Computed values

Within DFT-r2SCAN, hexagonal Ge3V5 (#193) is found to have a frequency shift per unit pressure of the highest Gamma-point phonon of 4.82 cm⁻¹ per GPa, a Grüneisen parameter γ of the highest Γ-point mode of 1.69, a pressure derivative of the highest Raman-active phonon frequency of 4.01 cm⁻¹ per GPa, a bulk modulus B under hydrostatic conditions of 121 GPa, a frequency of the highest optical mode at q = 0 neglecting LO–TO splitting of 347 1/cm and an upshift of the highest-wavenumber Raman line at 1% compressive linear strain of 14.6 1/cm.
Within phonons alone in r2SCAN, at 300 K, hexagonal InN3Zr4 (#194) is found to have a r2SCAN electron mean free path at room temperature, including any spin-orbit correction of 5.5 nm and a phonon-limited electrical resistivity at room temperature of 61.71 μΩ cm.
MnFeCo2 (Fm-3m) was studied in DFT-r2SCAN, where its total magnetic moment per atom equals 2.28 Bohr magnetons per atom.
Within DFT-r2SCAN, the (01-12) surface of Ti3Nb4WC8 (R-3m) is found to have an E_surf of 1.54 J m⁻².
Within DFT-r2SCAN, tetragonal Bi2Ca3O8 (#88) is found to have a V/N of 14.4 Å3/atom.
Within DFT-HSE06, chalcopyrite CdSnAs2 (I-42d) is found to have a calculated band gap Eg of 0.22 eV. Experimentally, it has a band gap of 0.26 eV (chalcopyrite, 298 K).
Within DFT-r2SCAN, CdI2-type RhTe2 is found to have a formation energy per atom of -0.43 eV atom⁻¹.
Within DFT-PBEsol, hexagonal BiHfMoS6Ta (#176) is found to have a total magnetic moment per atom of 0.00 Bohr magnetons per atom.
tetragonal C2CoSc (#129) was studied in DFT-r2SCAN, where its density equals 5.31 g/cc, its signed distance to the hull of all other phases (positive above) equals 9 meV/atom, its E_coh equals 6.34 eV atom⁻¹ and its electronic DOS g(EF) equals 0.11 per eV per atom.
Within DFT-r2SCAN, rhombohedral GeO6Pb2Zr (#160) is found to have a density of 8.77 g/cc, a signed distance to the hull of all other phases (positive above) of 62 meV/atom and an E_coh of 5.36 eV atom⁻¹.
Within DFT-PBEsol, hexagonal BaO3V (#194) (remark: the magnetic order is undecided) is found to have a total magnetic moment per atom of 0.17 Bohr magnetons per atom.
Within r2SCAN with spin-orbit coupling, by independent particles and with the shift to HSE06's gap, where absorption reaches 1 per μm, monoclinic Be7MgTe8 (#5) (gap: HSE06, wavelength: 635, thickness: 500) (remark: 1.25 eV above the gap) is found to have a photon energy at which the absorption coefficient reaches 1 μm⁻¹ with spin-orbit coupling of 3.70 eV.